Simulation summary

Calculations on the reaction O-[C5H15N2Si]* + Ru(EtCp)2 → O-Ru(EtCp)* + [C5H15N2Si]EtCp (Ru(EtCp)2 = bis(ethylcyclopentadienyl)ruthenium) at a full inhibitor layer of tris(dimethylamino)(methyl)silane (bound by SiMe(NMe2)3 + H* → SiC5H15N2* + C2H7N; 1.4 per nm²), less one molecule per cell, on amorphous SiO<sub>2</sub> with 4.1 OH/nm² (10 Pa gas pressure, 1.45 nm² cell) with transition-state theory on ωB97M-V//r2SCAN+rVV10 (remark: not checked against measurements; from a constrained structure, not a true saddle; one patch of a glass that a learned potential made; the final products' energy is unknown; the slab has a lower form; with estimated vibrations) yield a log10(net TOF / s⁻¹) at 150 °C, without competing reactions of -52.0, a log10(net TOF / s⁻¹) at 250 °C, without competing reactions of -42.3 and a log10(net TOF / s⁻¹) at 350 °C, without competing reactions of -35.8.